crystal, space group, case, functional, V/N [A^3/atom]
SnSi2C3, P3m1, -, r²SCAN+rVV10, 13
ordered Mo0.5W0.5Ir3Ge4, R3, at 12 GPa, PBEsol, 14
CdPt6Fe, P4/mmm, -, PBEsol, 15
Mg6S2Se3Te, Pm, -, PET-MAD-S 1.6 (machine-learned potential), 26